Calculated properties

Task: estimate the r²SCAN shifted to the HSE06 gap result for Na3LiMo2O8·6H2O in R3c, rhombohedral.
Answer: E_onset (direct absorption, α = 1/μm) 6.27 eV, calculated absorption onset energy minus bandgap 0.00 eV, E_onset (direct absorption, α = 10/μm) 6.27 eV, absorption coefficient at 589 nm from direct transitions 0.00 per μm and ideal solar cell efficiency η (thickness L = 0.5 μm, direct absorption) 0.0 %

Task: estimate the r²SCAN+rVV10 shifted to the HSE06 gap result for Cs3Ag3Ta2S8 in C2.
Answer: E_onset (direct absorption, α = 1/μm) 3.46 eV, calculated absorption onset energy minus bandgap 0.35 eV, E_onset (direct absorption, α = 10/μm) 3.53 eV, absorption coefficient at 589 nm from direct transitions 0.00 per μm and ideal solar cell efficiency η (thickness L = 0.5 μm, direct absorption) 1.4 %

Task: estimate the r²SCAN shifted to the HSE06 gap result for Tm2Ge2O7 in P4_12_12, tetragonal (remark: 4f levels left out).
Answer: E_onset (direct absorption, α = 1/μm) 5.83 eV, calculated absorption onset energy minus bandgap 0.04 eV, E_onset (direct absorption, α = 10/μm) 6.69 eV, absorption coefficient at 589 nm from direct transitions 0.00 per μm and ideal solar cell efficiency η (thickness L = 0.5 μm, direct absorption) 0.0 %

Q: What does r²SCAN+U+rVV10 shifted to the HSE06 gap give for Ca3MnCl8 in R-3m, rhombohedral?
A: The E_onset (direct absorption, α = 1/μm) is 6.21 eV, the calculated absorption onset energy minus bandgap is 0.81 eV, the E_onset (direct absorption, α = 10/μm) is 6.87 eV, the absorption coefficient at 589 nm from direct transitions is 0.00 per μm and the ideal solar cell efficiency η (thickness L = 0.5 μm, direct absorption) is 0.0 %.

Q: What does r²SCAN+rVV10 shifted to the HSE06 gap give for C6H10CdCl4N2 in P2_1/c, monoclinic?
A: The E_onset (direct absorption, α = 1/μm) is 5.27 eV, the calculated absorption onset energy minus bandgap is 0.35 eV, the E_onset (direct absorption, α = 10/μm) is 5.53 eV, the absorption coefficient at 589 nm from direct transitions is 0.00 per μm and the ideal solar cell efficiency η (thickness L = 0.5 μm, direct absorption) is 0.0 %.

Q: What does r²SCAN+U shifted to the HSE06 gap give for Y2FeAlO6 in P2_1/c, monoclinic?
A: The E_onset (direct absorption, α = 1/μm) is 3.96 eV, the calculated absorption onset energy minus bandgap is 0.13 eV, the E_onset (direct absorption, α = 10/μm) is 4.13 eV, the absorption coefficient at 589 nm from direct transitions is 0.00 per μm and the ideal solar cell efficiency η (thickness L = 0.5 μm, direct absorption) is 0.1 %.

Q: What does r²SCAN shifted to the HSE06 gap give for Rb3TbHo2O6 in C2/m, monoclinic (remark: 4f levels left out)?
A: The E_onset (direct absorption, α = 1/μm) is 5.25 eV, the calculated absorption onset energy minus bandgap is 0.17 eV, the E_onset (direct absorption, α = 10/μm) is 5.55 eV, the absorption coefficient at 589 nm from direct transitions is 0.00 per μm and the ideal solar cell efficiency η (thickness L = 0.5 μm, direct absorption) is 0.0 %.

Q: What does r²SCAN shifted to the HSE06 gap give for Li2BaPa2O7 in I4/mmm, tetragonal?
A: The E_onset (direct absorption, α = 1/μm) is 5.36 eV, the calculated absorption onset energy minus bandgap is 0.34 eV, the E_onset (direct absorption, α = 10/μm) is 5.76 eV, the absorption coefficient at 589 nm from direct transitions is 0.00 per μm and the ideal solar cell efficiency η (thickness L = 0.5 μm, direct absorption) is 0.0 %.

Q: What does r²SCAN+rVV10 shifted to the HSE06 gap give for Rb3NaS2 in Ibam?
A: The E_onset (direct absorption, α = 1/μm) is 3.27 eV, the calculated absorption onset energy minus bandgap is 0.18 eV, the E_onset (direct absorption, α = 10/μm) is 4.04 eV, the absorption coefficient at 589 nm from direct transitions is 0.00 per μm and the ideal solar cell efficiency η (thickness L = 0.5 μm, direct absorption) is 2.3 %.

Task: estimate the r²SCAN shifted to the HSE06 gap result for shirokshinite (K0.5Na0.5MgSi2O5F).
Answer: E_onset (direct absorption, α = 1/μm) 7.44 eV, calculated absorption onset energy minus bandgap 0.17 eV, E_onset (direct absorption, α = 10/μm) 9.10 eV, absorption coefficient at 589 nm from direct transitions 0.00 per μm and ideal solar cell efficiency η (thickness L = 0.5 μm, direct absorption) 0.0 %

Task: estimate the r²SCAN+rVV10 shifted to the HSE06 gap result for KDySe2 in R-3m, rhombohedral (remark: 4f levels left out).
Answer: E_onset (direct absorption, α = 1/μm) 3.58 eV, calculated absorption onset energy minus bandgap 0.88 eV, E_onset (direct absorption, α = 10/μm) 3.67 eV, absorption coefficient at 589 nm from direct transitions 0.00 per μm and ideal solar cell efficiency η (thickness L = 0.5 μm, direct absorption) 0.7 %

Q: What does r²SCAN+rVV10 shifted to the HSE06 gap give for C2Br2F4 in P2_1/c, monoclinic?
A: The E_onset (direct absorption, α = 1/μm) is 5.92 eV, the calculated absorption onset energy minus bandgap is 0.13 eV, the E_onset (direct absorption, α = 10/μm) is 6.07 eV, the absorption coefficient at 589 nm from direct transitions is 0.00 per μm and the ideal solar cell efficiency η (thickness L = 0.5 μm, direct absorption) is 0.0 %.